DFT results

According to PET-OMAD-S (machine-learned potential), BeCdGe2P4 [I-4] has an enthalpy of formation of -0.16 eV per atom.
According to optB88-vdW, HfAg5 [P4/mmm] (biaxial ε_∥ = -1%, (001) plane) has a near-Fermi-level density of states (DOS, window half-width ≈ 0.2 eV) of 0.532 states/eV per atom, a strain energy per atom of 0.830 meV atom⁻¹ and a direction-averaged in-plane stress σ_ip (positive for tension) of -0.906 GPa.
At the HSE12 level, Zr2CSi [P6_3/mmc] shows a computed E_gap of 0.00 eV.
At the PET-MAD-S 1.6+D3(BJ) (machine-learned potential) level, ordered In0.5Al0.5Cl3 [C2] (biaxial ε_∥ = +0.5%, (001) plane) (remark: without LO-TO splitting) shows an ω_max(Γ) of 372 1/cm.
At the LDA (VWN) level, ordered BaGa0.5Al0.5 [R3m] (biaxial ε_∥ = +4.5%, (0001) plane) (remark: doubtful) shows an avg. Fermi velocity v_F of 2.417 10⁵ m/s.
At the DFT-PBEsol level, BaCuGa [P4/nmm] shows an average nearest-neighbor distance of 2.761 Å, a cell parameter a of 4.355 Å and a Cu-site bond length averaged over the 4 nearest neighbours of 2.477 Å.
At the DFT-r2SCAN level, MgTa2Sn [P4/mmm] shows a near-Fermi-level density of states (DOS, window half-width ≈ 0.2 eV) of 0.387 states/eV per atom, an avg. Fermi velocity v_F of 4.865 10⁵ m/s, an intraband plasma frequency ω_p (isotropic average) of 4.522 eV, a Drude plasma frequency for light polarized in the basal plane of 4.034 eV, a c-axis unscreened plasma energy of 5.365 eV and a ⟨ρλ⟩ (orientational average) of 17.03 10⁻¹⁶ Ω m².
At the DFT-PBEsol level, AuInPd2 [Pmm2] shows a V/N of 16.5 Å³ per atom.